Computed values

compound & space group & system & functional & remark & result \\
\hline
TiN(100) (clean surface) & - & N atom (bonded to N and C, and to Ti of the surface) of intact adsorbed benzotriazole, 0.86 nm⁻² coverage & RPBE ΔSCF on r2SCAN+rVV10 geometries & its lab check passed, but had no case like this & N 1s core-level binding energy (CLBE, Fermi-level reference, aligned to one measured peak) 399.24 eV; N 1s core-level shift with respect to the substrate line 2.02 eV \\
monoclinic hafnium dioxide & - & Hf-site Si adjacent to the O vacancy, charge +1, spin 1/2, on the O site with 3 Hf at a mean 2.08 Å, about C1 symmetry, nucleus: Hf with 7 O at 2.02 to 2.36 Å, 3.46 Å from the atom with the most spin & DFT-HSE06 & hardly checked against measurements for such a metal; this charge is never the stable one; the orbital term is left out, and may be large; the isotropic part lacks core polarization & isotropic component of the ¹⁷⁷Hf hyperfine tensor 11.2 MHz; axial hyperfine constant b of hafnium-177 with A∥ = a + 2b 0.30 MHz \\
bare Si0.5Ge0.5(100), with buckled dimers (p(2×2)) & - & SiH2Cl2 adsorbed, 1.22 nm² cell & transition-state theory on optB88-vdW//r2SCAN+rVV10 & not checked against measurements; a lower, reacted state exists; one random arrangement of the alloy & Arrhenius activation energy of molecular desorption at 250 °C 0.41 eV; log10 of the molecular desorption rate constant in s⁻¹ at 150 °C 10.8; log10 of the molecular desorption rate constant in s⁻¹ at 250 °C 11.8; log10 of the molecular desorption rate constant in s⁻¹ at 350 °C 12.4; log10 of the molecular desorption rate constant in s⁻¹ at 450 °C 12.8 \\
niobium metal (Nb) & Im-3m & pure shear stress on the (110) plane in the [1-11] direction & DFT-r2SCAN & - & volume strain εV under 1.4% applied shear strain 0.0 % \\
Si₃₀C₁₀O₅₅H₃₀ model of organosilicate glass (SiCOH) with a methyl-to-silicon ratio of 1:3 & - & reaction Si-CH3 + HF → Si-F + CH4 of one molecule with one Si-CH3 bond, at a typical Si–C linkage of 1.83 Å, target Si bonded to 3 O and 1 C, leaving C to 3 H and 1 Si, with Si–C–X angles of 110°, 110° and 112° & transition-state theory on r2SCAN+rVV10 & not checked against measurements; the glass is a bond-switching model; no tunnelling or back reaction & log₁₀(k0/s⁻¹) at 900 °C, with the zero-point term absorbed into the prefactor k0 12.3 \\
Sc_Ru defect 4.2 Å below the Ru(0001) surface & - & - & rev-vdW-DF2 & this method missed its lab check on pure metals & Sc_Ru defect formation energy with chemical potentials from solid Sc and solid Ru -0.20 eV \\
ZrCo3B2 & P6/mmm & r2SCAN structure & DFT-PBEsol & the lattice has imaginary phonons at 295 K in one or more functionals & G/A (ballistic) across (0001) 1.22 ×10¹⁵ S/m²; G/A (ballistic) across (10-10) 0.422 ×10¹⁵ S/m²; G/A (ballistic) across (11-20) 0.415 ×10¹⁵ S/m²; G/A (ballistic) across (10-11) 1.04 ×10¹⁵ S/m² \\
the gas-phase dissociation GeH3(NEt2)⁺ → GeH3⁺ + NEt2 & - & - & ωB97M-V//ωB97X-D3(BJ) & not checked against measurements & ΔE of dissociation at 0 K 3.31 eV \\
non-crystalline SiO₂ with 4.1 OH groups per square nanometre and Ru(CO)₃(tmm·H) grafted onto O by reaction of Ru(tmm)(CO)₃ with a surface O-H group & - & reaction Ru(CO)3(tmm·H)* + H2 → RuH(CO)3(tmm·H)* + H* (with that H on an atom that held the fragment), 1.45 nm² of surface per supercell & ωB97M-V//r2SCAN+rVV10 & not checked against measurements; one patch of a glass that a learned potential made; the slab has a lower form & activation barrier from the adsorbed state 1.32 eV; energy of the transition state with respect to the separated reactants 1.21 eV \\
copper (Cu) & Fm-3m & W_Cu-H_i pair, 108-site supercell, pair separation 4.04 Å, 1 common host neighbor, H coordinated by 6 Cu & DFT-r2SCAN & not checked against measurements & binding energy (positive for attraction) 0.050 eV \\
substitutional Mg at the Al site in amorphous Al₂O₃ between two Ru(0001) electrodes & - & d = 2.4 Å from the electrode's outermost plane, interface 1, 3 O + 2 Ru coordination, 10.5×10¹³ cm^-2 & LAK & one site in one model; only its sign was checked against measurements & ΔSBH for electrons (positive = increase in effective work function) 0.27 eV \\
Mo(111) with adsorbed SiOH & - & - & r2SCAN+rVV10//rev-vdW-DF2 & the same calculation in rev-vdW-DF2 missed its lab check & ΔE_form with H₂O, SiH₄ and H₂ gases as the energy reference -2.92 eV \\
interstitial H in amorphous In-Zn-O with an In/Zn atomic ratio of 1/2 & - & sample average & HISS + transition-state theory with r2SCAN prefactors & a learned potential made the glass; the activation energy is too high, to judge by measurements & log10 diffusion coefficient (cm²/s) of the defect with charge +1 at T = 100 °C -18.7; log10 diffusion coefficient (cm²/s) of the defect with charge +1 at T = 200 °C -14.9; log10 diffusion coefficient (cm²/s) of the defect with charge +1 at T = 300 °C -12.5; log10 diffusion coefficient (cm²/s) of the defect with charge +1 at T = 400 °C -10.7 \\
gaseous TiCl2(NEt2) & - & name: dichloro(diethylamido)titanium & binary-encounter-Bethe (BEB) theory on Hartree-Fock orbitals with an ωB97M-V threshold & not checked against measurements; Hartree-Fock's electronic state may differ from DFT's & total cross section for ionization by electron impact at 50 eV 20.1 Å²; total cross section for ionization by electron impact at 70 eV 21.4 Å²; total cross section for ionization by electron impact at 100 eV 21.0 Å²; total cross section for ionization by electron impact at 200 eV 16.8 Å²; total cross section for ionization by electron impact at 500 eV 9.86 Å²; total cross section for ionization by electron impact at 1000 eV 5.99 Å² \\
amorphous In-Ga-Zn-O (In:Ga:Zn = 2:1:3) & - & In atom (bonded to 6 O; 3.88 Å from the defect) at an O vacancy holding two H (charge +2; as one H on metal and a hydroxyl; the missing O was bonded to 1 In and 3 Zn; nearest metals Zn at 1.7 Å, Zn at 2.2 Å, Zn at 2.2 Å, In at 2.5 Å and Zn at 3.0 Å) & LAK on r2SCAN geometries & such values missed their lab check, which had only other elements; a learned potential made the glass & ¹¹⁵In NQCC (C_Q) 292 MHz \\
the gas-phase ion-pair formation e⁻ + Se(SiMe3) → Se⁻ + SiMe3⁺ + e⁻ & - & - & ωB97M-V//ωB97X-D3(BJ) & not checked against measurements & thermochemical onset at 0 K 7.57 eV \\
the aqueous cleavage of the Ge-H bond of Ge(SiH3)2(OH)-H (a cluster model of SiGe) by OH⁻ & - & 3 further explicit waters, etchant at 1 mol/L, associative path & r2SCAN-D4/SMD//B3LYP-D4 & this method missed its lab check; rough, as its top isn't a saddle; ωB97M-V's barriers for Ge and SiGe are far above those from measured etch rates & ΔG‡(25 °C, largest rise from reactants or any earlier minimum) 93.9 kJ/mol; common logarithm of the transition-state theory (TST) rate per bond per second in 1 molar etchant at 25 °C -3.7 \\
gas-phase reaction Ge(dmamp)2 → Ge(dmamp) + dmamp & - & dmamp: 1-dimethylamino-2-methyl-2-propoxo & a collision-limit estimate on ωB97M(2)//PBE0-D3(BJ) & not checked against measurements & log10 of an upper bound on the high-pressure rate constant in s⁻¹ at 200 °C -23.6; log10 of an upper bound on the high-pressure rate constant in s⁻¹ at 300 °C -15.7; log10 of an upper bound on the high-pressure rate constant in s⁻¹ at 400 °C -10.1 \\
cubic boron nitride & - & N vacancy, charge 0, spin 1/2, about D2d symmetry, nucleus: N with 4 B at 1.56 Å, 2.9 Å from the atom with the most spin, mean of 2 alike & DFT-HSE06 & - & isotropic part of the nitrogen-14 hyperfine tensor 0.36 MHz; b(¹⁴N) in A∥ = a + 2b 0.15 MHz; ¹⁴N quadrupole coupling constant e²qQ/h -0.10 MHz; electric field gradient asymmetry parameter 0.29; net spin within the atom's Voronoi cell 0.000 electrons \\
amorphous Si₃N₄ surface terminated with 4.3 NH₂ and 4.3 NH per nm² & - & etch step (*N)2(*NH)SiF + HF(g) → (*N)2SiF2 + *NH2 (HF breaking the Si-N back bond (to *NH), with a neighbouring group of the surface as the proton's relay), central Si with r(Si–F) = 1.61 Å and r(Si–N) = 1.70, 1.78, 1.82 Å before reaction, scissile bond 1.70 Å, A_cell = 1.16 nm² & r2SCAN+rVV10 & one patch of a glass that a learned potential made; one site of one small amorphous model; the surface is metastable, as it has a lower form & zero-point energy correction to the adsorption energy prior to reaction 0.07 eV \\
WCl6 & R-3 & - & optB88-vdW//rev-vdW-DF2 & not checked against measurements; has imaginary modes & ΔHf(298 K) from W(s) and Cl₂(g, 1 bar), harmonic approximation -1.105 eV atom⁻¹ \\
Al(CH₃CH(CH₂)CH₃)(acac)* → Al(CH₃CH(CH₂)CH₃)* + acac* on Al/Co-terminated CoAl(110) & - & acac: acetylacetonate & harmonic transition-state theory on r2SCAN+rVV10//rev-vdW-DF2 & the same calculation in rev-vdW-DF2 missed its lab check on barriers; the program warned about an electronic state; the saddle has no imaginary mode on a rigid slab; DFT didn't follow the whole path; the slab's lower magnetic state isn't used & log10 of the forward rate coefficient in s⁻¹ at 200 °C 4.4; log10 of the forward rate coefficient in s⁻¹ at 300 °C 6.1; log10 of the forward rate coefficient in s⁻¹ at 400 °C 7.2 \\
the aqueous equilibrium H3NSO3 ⇌ H2NSO3⁻ + H⁺ & - & ligand, in any protonation state: sulfamate & r2SCAN-D4/SMD//B3LYP-D4 with no outer waters and a literature proton hydration energy & the same calculation in ωB97M-V/SMD missed its lab check; the method's mean absolute error on like measurements is 3.4 log units & acid dissociation exponent at 25 °C 1.7 \\
Si(100)-(2×1), with one OH and one H on each dimer, and every OH on the same side of the row & - & Xe atom (no bond to the surface) of reacted XeF2 (split into Xe (with no bond to the surface) and 2 × F (on Si)), coverage 0.85 per nm² & r2SCAN on r2SCAN+rVV10 geometries & other products may be lower & Xe Bader charge (ground state) 0.01 e; Bader charge of Xe with the core hole (hole charge included) 0.97 e; increase in the adsorbate's Bader electron population with the core hole (an overestimate of the charge transfer) 0.08 \\
O_i in a-Ga₂O₃ & - & at a site where it rests at charge 0 as a peroxide ion, with O bonded to Ga at 2.14 Å, Ga at 2.16 Å, and O bonded to Ga at 1.84 Å, Fermi level at the conduction band minimum, against ½O2 & HSE06 (relaxed in HSE06) & a learned potential made the glass; not checked against measurements, and a related check on crystals missed; one site in one model & charged-state formation energy (q = 0) 0.53 eV; charged-state formation energy (q = -1) -0.69 eV; charged-state formation energy (q = -2) -2.91 eV \\
amorphous InGaZnO4 (cooled at 3 K/ps) & - & Zn atom (neighbours O at 1.92, 2.13 and 2.14 Å; H at 1.64 Å; nearest metal In at 2.95 Å; 1.64 Å from the defect) at an O vacancy holding one H (charge +1; as H on metal; the missing O was bonded to 1 In, 1 Ga and 2 Zn; nearest metals Zn at 1.8 Å, In at 2.2 Å, Zn at 2.3 Å, Zn at 3.0 Å and Ga at 3.1 Å) & DFT-r2SCAN & not checked against measurements; a learned potential made the glass; without the cell's charged background, about 0.2 eV higher per unit of positive charge; with the core hole its sign may differ & Zn 1s binding energy shift without final-state effects, relative to the Zn average in the defect-free film 0.71 eV; initial-state Zn 1s core-level shift (CLS) from the same atom's binding energy in the pristine structure 0.41 eV \\
gaseous AlH(tBu)⁻ & - & singlet, anion of: (tert-butyl)hydridoaluminium & ωB97X-D3(BJ) & - & zero-point energy EZP 3.392 eV \\
dissociative electron attachment to gas-phase CHFCl yielding H⁻ and CFCl & - & - & PBE0-D3(BJ)//ωB97X-D3(BJ) & not checked against measurements & thermochemical onset at 0 K 2.80 eV \\
indium gallium oxide (amorphous, 3 In per 1 Ga) & - & In atom (bonded to 6 O; 3.58 Å from the defect) at interstitial H (charge -1; as a hydroxyl; nearest metals In at 2.6 Å, Ga at 2.8 Å, Ga at 2.8 Å, In at 2.9 Å and Ga at 3.0 Å) & DFT-r2SCAN & such values missed their lab check, which had only other elements; a learned potential made the glass; it may ionize in a larger cell; metals trap two of the electrons, and in HSE06 such forms are almost never as stable as charge +1 & ¹¹⁵In NQCC (C_Q) -273 MHz; quadrupolar asymmetry parameter ηQ 0.47 \\
SiBrN(CH₃)₂ adsorbed on the (10-12) facet of NbSi₂ with Si as the terminating layer & - & - & optB88-vdW//rev-vdW-DF2 & the same calculation in rev-vdW-DF2 missed its lab check & formation energy with respect to gaseous CH₄, NH₃, SiH₄, HBr and H₂ -0.77 eV \\
a-Al₂O₃ (7.2 OH/nm²) & - & reaction AsH3 → AsH2* + H* (with the H going to the surface's O), 1.11 nm² of surface per supercell & r2SCAN+rVV10 & one patch of a glass that a learned potential made; the slab has a lower form & H–O separation at the saddle point for the bond that forms 1.18 Å; As–Al separation at the saddle point for the bond that forms 2.66 Å; dTS(As–H) of the bond cleaved in the reaction 1.95 Å; TS imaginary frequency (lower bound) 721 1/cm; ZPE correction to ETS (reference: separated reactants) -0.04 eV \\
lone iridium adatom at a B step on Ir(111) whose edge has magnesium in every second site & - & - & transition-state theory on r2SCAN+rVV10 & this method missed its lab check on barriers; the adatom is metastable, as it's lower once it enters or rearranges the surface; the added element's arrangement is assumed & hop frequency per pathway on the terrace at 25 °C 120000 s⁻¹; hop frequency per pathway on the terrace at 100 °C 3.6e+06 s⁻¹; hop frequency per pathway on the terrace at 250 °C 1.7e+08 s⁻¹; hop frequency per pathway on the terrace at 400 °C 1.4e+09 s⁻¹ \\